Computed values

Task: estimate the HSE result for V_O with added F near the a-HfO2/a-SiO2 interface (model 2) (z = 0.3 Å into amorphous HfO2, with z = 0 at interface 1) (remark: one site in one model; shallow levels aren't counted).
Answer: charge state stable throughout the band gap of amorphous HfO2 1 e